Calculated properties

With r2SCAN+rVV10, we obtain for LiSr2CeSe4 in P2/m a mean electron mass of 0.57 electron masses.
With DFT (r2SCAN), we obtain for triclinic Bi₇O₁₈Ta₃ in P1, triclinic a mean electron mass of 0.94 electron masses.
Calculations on tetragonal AcISe in P4/nmm, tetragonal with r2SCAN+rVV10 yield a mean electron mass of 0.55 electron masses.
Calculations on triclinic C₃₂H₃₇BrO₅ in P1, triclinic with r2SCAN+rVV10 yield a mean electron mass of 19.00 electron masses.
With r2SCAN+rVV10, we obtain for monoclinic DyRb₂S₄Tb in P2/m, monoclinic a mean electron mass of 0.54 electron masses.
Calculations on tetragonal Se₄Sr₅Te in I4/m, tetragonal with r2SCAN+rVV10 yield a mean electron mass of 0.39 electron masses.
With DFT (r2SCAN), we obtain for trigonal F₆GeLiTl in P312, trigonal a mean electron mass of 0.93 electron masses.
Calculations on tetragonal F₆Mn₂Zn in P4₂/mnm, tetragonal with r2SCAN+U yield a mean electron mass of 0.51 electron masses.
With DFT (r2SCAN), we obtain for orthorhombic CaS₃Ti in Pnma, orthorhombic a mean electron mass of 0.45 electron masses.
With DFT (r2SCAN), we obtain for ZnPt(CN)4 in P42/mcm a mean electron mass of 5.10 electron masses.
With DFT (r2SCAN), we obtain for Rb2Rh3S4 in Fmmm a mean electron mass of 4.10 electron masses.
Calculations on langasite-type Ge₂La₃O₁₄SbZn₃ with DFT (r2SCAN) yield a mean electron mass of 0.48 electron masses.
With DFT (r2SCAN), we obtain for wolframite-type O₄ScTa in P2/c, monoclinic a mean electron mass of 2.40 electron masses.
With DFT (r2SCAN), we obtain for orthorhombic LaMg₂N₄Ta in Pmn2₁, orthorhombic a mean electron mass of 0.57 electron masses.
Calculations on orthorhombic BrCl₃K₂Pd in Amm2, orthorhombic with r2SCAN+rVV10 yield a mean electron mass of 0.95 electron masses.
With DFT (r2SCAN), we obtain for hillite Ca₂Zn(PO₄)₂·2H₂O a mean electron mass of 0.49 electron masses.
With r2SCAN+rVV10, we obtain for rhombohedral I₂SeSn₂ in R3̄m, rhombohedral a mean electron mass of 0.29 electron masses.
With r2SCAN+rVV10, we obtain for rhombohedral Br₁₂Ce₇Fe in R3̄, rhombohedral a mean electron mass of 6.80 electron masses.
Calculations on triclinic O₈STi₃ in P1, triclinic with r2SCAN+U yield a mean electron mass of 3.20 electron masses.
With r2SCAN+U, we obtain for orthorhombic BaHo₂NiO₅ in Immm, orthorhombic a mean electron mass of 0.76 electron masses.
With DFT (r2SCAN), we obtain for cubic Fe₃MnS₄ in P4̄3m, cubic a mean electron mass of 4.00 electron masses.
With DFT (r2SCAN), we obtain for tetragonal Hf₂O₅S₂Sm₂ in I4/mmm, tetragonal a mean electron mass of 0.57 electron masses.
Calculations on rhombohedral BBe₂ClO₃ in R3̄c, rhombohedral with DFT (r2SCAN) yield a mean electron mass of 0.52 electron masses.
Calculations on K3Pu2ZrTe6 in C2/m with r2SCAN+rVV10 yield a mean electron mass of 3.90 electron masses.
Calculations on rhombohedral Ra₂SSe in R3̄m, rhombohedral with r2SCAN+rVV10 yield a mean electron mass of 0.45 electron masses.
Calculations on tetragonal AgF₆K₂Mg in P4/mmm, tetragonal with DFT (r2SCAN) yield a mean electron mass of 0.52 electron masses.
With DFT (r2SCAN), we obtain for monoclinic BH₆N₂Na in P2₁/c, monoclinic a mean electron mass of 1.40 electron masses.
With DFT (r2SCAN), we obtain for tetragonal BaMg₂O₇Sn₂ in I4/mmm, tetragonal a mean electron mass of 0.33 electron masses.
Calculations on NaP7 in I41/acd with DFT (r2SCAN) yield a mean electron mass of 1.90 electron masses.
Calculations on BeGeSb2 in I-42d with r2SCAN+rVV10 yield a mean electron mass of 0.30 electron masses.
With DFT (r2SCAN), we obtain for Mg6SiO8 in Fm-3m a mean electron mass of 0.40 electron masses.
Calculations on K2TiO2Se in C2/c with DFT (r2SCAN) yield a mean electron mass of 1.90 electron masses.